First-principles data

crystal  symmetry  case  theory  remark  result
NiTa2N3  P6_3/mcm, No. 193  -  DFT (r2SCAN)  the magnetic order is undecided  largest atom-resolved magnetic moment 1.49 μB; saturation magnetization 0.37 T; magnitude of the spin polarisation of the Fermi-level density of states 47 %; energy of the lowest non-ferromagnetic order relative to the ferromagnetic state 4 meV per magnetic atom
P63/mmc Ru(10-11) on Pnma NiGe(001)  -  -  r2SCAN+rVV10  -  work of separation 3.91 J/m2; shortest film–substrate distance 2.32 angstrom; ΔΦ (Ru relative to NiGe) 0.447 eV
ζ-Fe2N-type tungsten semicarbide  -  -  DFT (r2SCAN)  -  weight gain in the first step of nickel uptake 46.4 %
Hf3P  Cmcm, No. 63  (001)-oriented surface  DFT (r2SCAN)  -  surface energy per unit area 2.12 J/m2
tetragonal In (101)/cubic PbF2 (111) interface, fit 3  -  -  r2SCAN+rVV10 with HSE06 band edges  this method failed a lab check: a barrier's change between two metals on one substrate  n-type Schottky barrier height 1.55 eV; p-type Schottky barrier height 3.88 eV
cubic Si (100) covered by monoclinic InGa3N4 (010) [wurtzite (11-20)]  -  -  r2SCAN+rVV10  -  work of separation 2.42 J/m2; shortest film–substrate distance 1.77 angstrom; interface dipole Δ -0.868 eV
orthorhombic ScSi (111) covered by cubic Mo (110)  -  -  r2SCAN+rVV10  -  work of separation 4.22 J/m2; shortest film–substrate distance 2.53 angstrom; ΔΦ (Mo relative to ScSi) 0.616 eV
orthorhombic NiSi (001)/HfO2 (100) (Pca2_1) interface  -  -  r2SCAN+rVV10 with HSE06 band edges  this method failed a lab check: a barrier's change between two metals on one substrate  n-type Schottky barrier height 1.48 eV; p-type Schottky barrier height 4.56 eV